| Compound | Symmetry | System | Functional | Remark | Surface energy [J/m²] | experiment |
|---|---|---|---|---|---|---|
| hcp Ag | P63/mmc | (11-20) surface, 4.3 Å film | PBE | doubtful: it includes the strain energy of another functional's geometry | 0.87 | Ag (Fm-3m): mean surface energy 1.14 J/m² (crystal-vapor) |
| (010)-oriented monoclinic ordered Mg0.75Cd0.25O surface | C2/m, No. 12 | d_slab = 7.7 Å | PBE | - | 1.72 | - |
| (10-10)-oriented trigonal TiAl surface | P-3m1, No. 164 | d_slab = 7.7 Å | PBE | - | 1.50 | - |
| (11-20)-oriented rhombohedral ordered Mg0.5Hg0.5Se surface | R3m, No. 160 | d_slab = 4.3 Å | PBEsol | - | 0.29 | - |